DFT results

I6BrCl (space group P1) was studied in r2SCAN+D4, where its calculated energy band gap equals 1.3 eV.
Within PBE, Cs6Gd2I5Cl7 (space group P1) is found to have an atomic volume of 52 Å^3/atom.
the lithium magnesium tantalum oxide Li3Mg2TaO6 (space group Fddd) was studied in r2SCANh, where its atomic volume equals 9 Å^3/atom.
Within r2SCAN+rVV10, potassium arsenite (space group Pbcm) is found to have a modulus of elasticity in shear of 18 GPa and an E of 45 GPa.
the barium manganese sulfide BaMnS3 (space group P63/mmc) was studied in r2SCAN+rVV10, where its magnetic moment per atom equals 0.0 μB per atom.
intermetallic UAu2Bi7 (space group P4/nmm) was studied in r2SCAN, where its magnetic moment per atom equals 0.0 μB per atom.
BiB2O3F3 (space group P1) was studied in HSE06 with spin-orbit coupling, where its calculated energy band gap equals 5.4 eV.
Within r2SCAN+U, the sodium osmium molybdenum oxide NaOsMoO6 (space group P3) is found to have a magnetization allowing for noncollinear spins of 0.00 T and a net moment per magnetic atom from an unconstrained noncollinear calculation of 0.00 μB.
Within r2SCAN, the calcium rhodium germanide CaRh2Ge2 (space group I4/mmm) is found to have a ρ of 7.27 g/cm3, a formation energy with respect to competing phases of -110 meV per atom, a cohesive energy of 5.01 eV atom⁻¹ and a DOS(EF) of 0.27 per eV per atom.
CsLiGeF6 (space group Imma) was studied in HSE06, where its calculated energy band gap equals 5.8 eV.
Within r2SCAN+U, CoGeF8 (space group Imm2) is found to have a ρ of 4.10 g/cm3 and a formation energy with respect to competing phases of 45 meV per atom.
Within r2SCAN+U, Co2AsO3(AsO4) (space group P1) is found to have a ρ of 4.35 g/cm3.
the zinc iron oxide ZnFe3O4 (space group P42/mmc) was studied in r2SCAN+U, where its formation energy from the elements equals -1.4 eV atom⁻¹.
Within HSEsol, the potassium phosphide K3P7 (space group R3m) is found to have a calculated energy band gap of 2.1 eV.
NaC4PO3 (space group Aem2) was studied in r2SCAN+rVV10, where its atomic volume equals 12 Å^3/atom.
NaLiEr2Te4 (space group R-3m) was studied in r2SCAN (remark: 4f moments left out), where its magnetic moment per atom equals 0.0 μB per atom.